{"formula": "tetragonal NbZr2ScO", "sg": "No. 123", "xc": "r2SCAN meta-GGA", "absolute value of eQV_zz/h at the zirconium nucleus [MHz]": 10.4, "position of the highest-frequency peak in the zirconium NQR spectrum [MHz]": 3.11, "main component Vzz of the EFG tensor at Nb [×10²¹ V/m²]": 2.24, "EFG asymmetry parameter η at the Nb site": 0.00, "absolute value of eQV_zz/h at the niobium nucleus [MHz]": 17.4, "position of the highest-frequency peak in the niobium NQR spectrum [MHz]": 2.89}
{"formula": "YAgOS", "sg": "Pcca", "xc": "r2SCAN meta-GGA", "absolute value of eQV_zz/h at the oxygen nucleus [MHz]": 0.568, "position of the highest-frequency peak in the oxygen NQR spectrum [MHz]": 0.154, "main component Vzz of the EFG tensor at S [×10²¹ V/m²]": 6.60, "EFG asymmetry parameter η at the S site": 0.76, "absolute value of eQV_zz/h at the sulfur nucleus [MHz]": 11.1, "position of the highest-frequency peak in the sulfur NQR spectrum [MHz]": 6.05}
{"formula": "monoclinic NbTiSe4", "sg": "No. 10", "xc": "r2SCAN+rVV10", "absolute value of eQV_zz/h at the niobium nucleus [MHz]": 50.0, "position of the highest-frequency peak in the niobium NQR spectrum [MHz]": 8.32}
{"formula": "monoclinic La2RbCl6", "sg": "No. 15", "xc": "r2SCAN+rVV10", "absolute value of eQV_zz/h at the lanthanum nucleus [MHz]": 31.1, "position of the highest-frequency peak in the lanthanum NQR spectrum [MHz]": 6.53}
{"formula": "Ba4Zn4N", "sg": "I4/mmm", "xc": "r2SCAN meta-GGA", "absolute value of eQV_zz/h at the nitrogen nucleus [MHz]": 0.956, "position of the highest-frequency peak in the nitrogen NQR spectrum [MHz]": 0.717}
{"formula": "triclinic C26H20N2O2S4", "sg": "No. 2", "xc": "r2SCAN+rVV10", "absolute value of eQV_zz/h at the nitrogen nucleus [MHz]": 2.99, "position of the highest-frequency peak in the nitrogen NQR spectrum [MHz]": 2.35}
{"formula": "tetragonal Ga2Pd5MgCa2", "sg": "No. 127", "xc": "r2SCAN meta-GGA", "absolute value of eQV_zz/h at the magnesium nucleus [MHz]": 1.82, "position of the highest-frequency peak in the magnesium NQR spectrum [MHz]": 0.547, "main component Vzz of the EFG tensor at Ga [×10²¹ V/m²]": -3.60, "EFG asymmetry parameter η at the Ga site": 0.18, "absolute value of eQV_zz/h at the gallium nucleus [MHz]": 14.9, "position of the highest-frequency peak in the gallium NQR spectrum [MHz]": 7.49}
{"formula": "CaCu2AgAs2", "sg": "P-3m1", "xc": "r2SCAN meta-GGA", "absolute value of eQV_zz/h at the copper nucleus [MHz]": 12.6, "position of the highest-frequency peak in the copper NQR spectrum [MHz]": 6.31, "main component Vzz of the EFG tensor at Ag [×10²¹ V/m²]": -0.51, "EFG asymmetry parameter η at the Ag site": 0.00, "main component Vzz of the EFG tensor at As [×10²¹ V/m²]": -3.09, "EFG asymmetry parameter η at the As site": 0.00}
{"formula": "triclinic CrMgP2O7", "sg": "No. 2", "xc": "r2SCAN+U", "absolute value of eQV_zz/h at the chromium nucleus [MHz]": 4.39, "position of the highest-frequency peak in the chromium NQR spectrum [MHz]": 2.23}
{"formula": "orthorhombic HfLi2Cs2Po4", "sg": "No. 21", "xc": "r2SCAN+rVV10", "absolute value of eQV_zz/h at the hafnium nucleus [MHz]": 91.2, "position of the highest-frequency peak in the hafnium NQR spectrum [MHz]": 19.5, "main component Vzz of the EFG tensor at Po [×10²¹ V/m²]": 7.91, "EFG asymmetry parameter η at the Po site": 0.66}
{"formula": "orthorhombic MnNbAs", "sg": "No. 62", "xc": "r2SCAN meta-GGA", "absolute value of eQV_zz/h at the manganese nucleus [MHz]": 21.8, "position of the highest-frequency peak in the manganese NQR spectrum [MHz]": 6.12, "main component Vzz of the EFG tensor at As [×10²¹ V/m²]": -2.71, "EFG asymmetry parameter η at the As site": 0.98, "absolute value of eQV_zz/h at the arsenic nucleus [MHz]": 20.4, "position of the highest-frequency peak in the arsenic NQR spectrum [MHz]": 11.7}
{"formula": "tetragonal RuTbAsO", "sg": "No. 129", "xc": "r2SCAN meta-GGA", "absolute value of eQV_zz/h at the arsenic nucleus [MHz]": 48.2, "position of the highest-frequency peak in the arsenic NQR spectrum [MHz]": 24.1, "main component Vzz of the EFG tensor at O [×10²¹ V/m²]": 0.00}
{"formula": "hexagonal AlNbSc2B8", "sg": "No. 191", "xc": "r2SCAN meta-GGA", "absolute value of eQV_zz/h at the niobium nucleus [MHz]": 19.5, "position of the highest-frequency peak in the niobium NQR spectrum [MHz]": 3.25, "main component Vzz of the EFG tensor at Al [×10²¹ V/m²]": 0.26, "EFG asymmetry parameter η at the Al site": 0.00, "absolute value of eQV_zz/h at the aluminum nucleus [MHz]": 0.918, "position of the highest-frequency peak in the aluminum NQR spectrum [MHz]": 0.275}
{"formula": "tetragonal GaZn2Pd4Hf", "sg": "No. 123", "xc": "r2SCAN meta-GGA", "absolute value of eQV_zz/h at the palladium nucleus [MHz]": 92.4, "position of the highest-frequency peak in the palladium NQR spectrum [MHz]": 27.5, "main component Vzz of the EFG tensor at Ga [×10²¹ V/m²]": 1.61, "EFG asymmetry parameter η at the Ga site": 0.00, "absolute value of eQV_zz/h at the gallium nucleus [MHz]": 6.65, "position of the highest-frequency peak in the gallium NQR spectrum [MHz]": 3.33}
{"formula": "trigonal La2Au4GeBi", "sg": "No. 164", "xc": "r2SCAN meta-GGA", "absolute value of eQV_zz/h at the germanium nucleus [MHz]": 48.4, "position of the highest-frequency peak in the germanium NQR spectrum [MHz]": 8.07, "main component Vzz of the EFG tensor at Bi [×10²¹ V/m²]": -36.3, "EFG asymmetry parameter η at the Bi site": 0.00, "absolute value of eQV_zz/h at the bismuth nucleus [MHz]": 370, "position of the highest-frequency peak in the bismuth NQR spectrum [MHz]": 61.7}
{"formula": "tetragonal Rh6RuCo", "sg": "No. 123", "xc": "r2SCAN meta-GGA", "absolute value of eQV_zz/h at the ruthenium nucleus [MHz]": 6.10, "position of the highest-frequency peak in the ruthenium NQR spectrum [MHz]": 1.83}
{"formula": "Li3BaCrN3", "sg": "R-3", "xc": "r2SCAN meta-GGA", "absolute value of eQV_zz/h at the barium nucleus [MHz]": 81.4, "position of the highest-frequency peak in the barium NQR spectrum [MHz]": 40.7, "main component Vzz of the EFG tensor at Cr [×10²¹ V/m²]": 2.46, "EFG asymmetry parameter η at the Cr site": 0.02, "absolute value of eQV_zz/h at the chromium nucleus [MHz]": 8.92, "position of the highest-frequency peak in the chromium NQR spectrum [MHz]": 4.46}
{"formula": "CsLaGe2O6", "sg": "C2/c", "xc": "r2SCAN meta-GGA", "absolute value of eQV_zz/h at the lanthanum nucleus [MHz]": 111, "position of the highest-frequency peak in the lanthanum NQR spectrum [MHz]": 23.7, "main component Vzz of the EFG tensor at Ge [×10²¹ V/m²]": -10.5, "EFG asymmetry parameter η at the Ge site": 0.07, "absolute value of eQV_zz/h at the germanium nucleus [MHz]": 49.9, "position of the highest-frequency peak in the germanium NQR spectrum [MHz]": 8.31}
{"formula": "orthorhombic Mn2NiSe5", "sg": "No. 63", "xc": "r2SCAN+rVV10", "absolute value of eQV_zz/h at the manganese nucleus [MHz]": 11.2, "position of the highest-frequency peak in the manganese NQR spectrum [MHz]": 3.28}
{"formula": "trigonal GaScTeO6", "sg": "No. 163", "xc": "r2SCAN meta-GGA", "absolute value of eQV_zz/h at the oxygen nucleus [MHz]": 6.17, "position of the highest-frequency peak in the oxygen NQR spectrum [MHz]": 1.64}
{"formula": "Ca3Pd2In3", "sg": "P-62m", "xc": "r2SCAN meta-GGA", "absolute value of eQV_zz/h at the palladium nucleus [MHz]": 187, "position of the highest-frequency peak in the palladium NQR spectrum [MHz]": 56.2, "main component Vzz of the EFG tensor at In [×10²¹ V/m²]": 10.7, "EFG asymmetry parameter η at the In site": 0.93, "absolute value of eQV_zz/h at the indium nucleus [MHz]": 200, "position of the highest-frequency peak in the indium NQR spectrum [MHz]": 30.9}
{"formula": "orthorhombic Ga5InNi2", "sg": "No. 71", "xc": "r2SCAN meta-GGA", "absolute value of eQV_zz/h at the indium nucleus [MHz]": 441, "position of the highest-frequency peak in the indium NQR spectrum [MHz]": 73.5}
{"formula": "trigonal InCaRbCl6", "sg": "No. 163", "xc": "r2SCAN+rVV10", "absolute value of eQV_zz/h at the calcium nucleus [MHz]": 0.764, "position of the highest-frequency peak in the calcium NQR spectrum [MHz]": 0.164, "main component Vzz of the EFG tensor at In [×10²¹ V/m²]": -0.46, "EFG asymmetry parameter η at the In site": 0.00, "absolute value of eQV_zz/h at the indium nucleus [MHz]": 8.53, "position of the highest-frequency peak in the indium NQR spectrum [MHz]": 1.42}
{"formula": "trigonal Al2Mg2Te5", "sg": "No. 164", "xc": "r2SCAN+rVV10", "absolute value of eQV_zz/h at the aluminum nucleus [MHz]": 7.09, "position of the highest-frequency peak in the aluminum NQR spectrum [MHz]": 2.13}